{"compound": "ordered Sn0.25Si0.75", "space_group": "R3m", "system": "uniaxial strain ∥ [11-20]: +0.5%", "method": "GFN1-xTB (tight binding)", "E_strained − E_unstrained [meV/atom]": 0.164, "tension-positive uniaxial stress [GPa]": 0.434}
{"compound": "ordered WSe1.5Te0.5", "system": "nanosheet, uniaxial ΔL/L0 = +3% along the in-plane direction orthogonal to a shortest lattice vector", "method": "PBEsol", "E_strained − E_unstrained [meV/atom]": 9.463, "uniaxial stress (tension positive) [N/m]": 3.178}
{"compound": "periclase (MgO)", "system": "under biaxial strain of -0.8% in the (111) plane", "method": "PET-OMat-S (machine-learned potential)", "E_strained − E_unstrained [meV/atom]": 1.502, "average in-plane normal stress (+ tensile, − compressive) [GPa]": -3.131}
{"compound": "AlTaO4", "space_group": "Cmc2_1", "system": "under biaxial strain of -0.75% in the (001) plane", "method": "r2SCAN", "E_strained − E_unstrained [meV/atom]": 1.347, "average in-plane normal stress (+ tensile, − compressive) [GPa]": -2.409}
{"compound": "Mn6GaAl", "space_group": "Cmmm", "system": "+2.4% biaxial strain in the (001) plane", "method": "PBEsol", "remark": "doubtful", "E_strained − E_unstrained [meV/atom]": 12.21}
{"compound": "LaPt5", "space_group": "P6/mmm", "system": "+1.6% uniaxial strain along [1-100]", "method": "PET-OMAD-S (machine-learned potential)", "E_strained − E_unstrained [meV/atom]": 2.471, "tension-positive uniaxial stress [GPa]": 2.593}
{"compound": "NiCuIn3", "space_group": "P3m1", "system": "uniaxial strain ∥ [1-100]: -1.5%", "method": "PET-OMat-S (machine-learned potential)", "E_strained − E_unstrained [meV/atom]": 1.006, "tension-positive uniaxial stress [GPa]": -1.171}
{"compound": "ordered Sn0.5Si0.5O2", "space_group": "Cmmm", "system": "under biaxial strain of -0.75% in the (001) plane", "method": "PBE", "E_strained − E_unstrained [meV/atom]": 1.572, "average in-plane normal stress (+ tensile, − compressive) [GPa]": -2.956}